Calculated properties

BeHgGeSe4 [I-4, No. 82], neutral V_Hg center, 35-atom supercell; DFT-PBEsol (remark: doubtful: the moment doesn't fit the electron count, so bands are partly filled on this k-mesh); net spin moment of the cell 1.102 μB; largest spin moment on one atom 0.105 μB
BaMg2Bi2 [I4/mmm], neutral Bi vacancy, 45-atom cell, from the pure elements; rev-vdW-DF2 (remark: doubtful: it includes the strain energy of another functional's geometry); formation energy 2.25 eV
Co2CrS4 [P-42m, No. 111]; PBEsol+DMFT; largest lasting moment of a d shell in the paramagnet 0.665 μB; largest instantaneous moment of a d shell 1.944 μB; mass enhancement of the quasiparticles 1.734
HP2-SiS2, Na_Si center (site 3 of 3), substituted fraction x = 1/12; DFT-PBEsol; net spin moment of the cell 1 μB; largest spin moment on one atom 0.253 μB
KAgF5 [C2/m], (100) surface, 8.5 Å film; mBEEF; density of states within about 0.2 eV of the Fermi level 0.070 states/eV per atom
Zr3GaN [Cmcm], (110) surface, 9.7 Å film; r2SCAN+D3(BJ)-ATM (remark: doubtful: it includes the strain energy of another functional's geometry); surface energy 2.37 J/m2
MoNiCu2 (110) surface [P4mm, No. 99], 3.7 Å slab; PET-OMat-S (machine-learned potential); surface energy 1.98 J/m2
HfZrPd4In2 (11-20) surface [P-6m2, No. 187], 6.7 Å slab; DFT-HSE06 (remark: doubtful: it includes the strain energy of another functional's geometry); surface energy 1.54 J/m2
Ag3Cu4 [Cm, No. 8]; vdW-DF3-opt2 (remark: doubtful: it includes the strain energy of another functional's geometry); formation energy 0.09 eV/atom
alpha-PbO2-type SnO2 [Pbcn], H substituting for O, 1 in 16; DFT-r2SCAN; lattice constant a 4.773 Å; lattice constant b 5.791 Å; lattice constant c 5.264 Å; mean distance from the doped site to its 3 nearest neighbours 2.167 Å; change in volume per atom 2.208 %
NiCu (001) surface [C2/m, No. 12], 3.8 Å slab; DFT-PBEsol; magnetic moment 0.13 μB/atom
Ti3Si5C8 [Pm], P substituting for C (site 3 of 8), 1 in 16; revPBE0 (remark: doubtful); calculated widest gap near the Fermi level 1.120 eV; calculated gap between filled and empty levels 1.120 eV